Computed values

* Tl2AlSe2Br (space group Cccm, orthorhombic): r2SCAN+rVV10 volumetric mass density 6.46 g/cm³, cohesive energy 3.42 eV/atom
* Na17CaDy7Cl40 (space group P1): r2SCAN+rVV10 volumetric mass density 2.88 g/cm³, decomposition energy (negative if stable) 33 meV per atom
* PdPtAg (space group Imm2): DFT-r2SCAN volumetric mass density 14.41 g/cm³, decomposition energy (negative if stable) 73 meV per atom, cohesive energy 4.21 eV/atom, DOS at EF 1.07 per eV per atom
* scheelite-type HfSiO4 (space group I41/a): r2SCAN+rVV10 volumetric mass density 7.76 g/cm³, decomposition energy (negative if stable) 56 meV per atom, cohesive energy 7.27 eV/atom [experiment: density = 7.76 g/cm³ (scheelite type)]
* Au3In (space group Pmmn): r2SCAN+rVV10 volumetric mass density 16.22 g/cm³, decomposition energy (negative if stable) 0 meV per atom, cohesive energy 3.67 eV/atom, DOS at EF 0.31 per eV per atom
* Gd6N (space group P-31m): DFT-r2SCAN volumetric mass density 7.75 g/cm³, decomposition energy (negative if stable) 8 meV per atom, cohesive energy 4.63 eV/atom, DOS at EF 0.32 per eV per atom
* FeAl2Te4 (space group I-4, tetragonal): DFT-r2SCAN volumetric mass density 4.70 g/cm³, decomposition energy (negative if stable) 39 meV per atom, cohesive energy 3.39 eV/atom
* K2Ac2Bi2O (space group I4/mmm, tetragonal): r2SCAN+rVV10 volumetric mass density 6.33 g/cm³, decomposition energy (negative if stable) 106 meV per atom, cohesive energy 3.95 eV/atom
* Cu7Hg2Ga7Cl32 (space group P1, triclinic): DFT-r2SCAN volumetric mass density 3.31 g/cm³, decomposition energy (negative if stable) 36 meV per atom, cohesive energy 2.88 eV/atom
* Si(SO4)2 (space group P-4, tetragonal): r2SCAN+D4 volumetric mass density 2.56 g/cm³, decomposition energy (negative if stable) 56 meV per atom
* KAlMo2O8 (space group P-3m1): DFT-r2SCAN volumetric mass density 3.42 g/cm³, decomposition energy (negative if stable) -15 meV per atom, cohesive energy 5.64 eV/atom [experiment: density = 3.42 g/cm³ (directly measured density)]
* tetragonal AgInS2: DFT-r2SCAN volumetric mass density 4.83 g/cm³, decomposition energy (negative if stable) -31 meV per atom, cohesive energy 3.37 eV/atom [experiment: density = 5 g/cm³ (chalcopyrite, X-ray)]